| Crystal | System | Method | Remark | Rice-Wang change in cleavage work per impurity atom (negative when embrittling), impurity at its minimum-energy site on either cleaved surface [eV] | Segregation-induced change in ideal work of fracture per unit area, solute at its most stable site on either fracture surface [J/m^2] |
|---|---|---|---|---|---|
| N at the Σ11 (332)[1-10] STGB in bcc Mo | 1 solute atom per 0.93 nm² | DFT (r2SCAN) | only its sign was checked against measurements | -0.14 | -0.02 |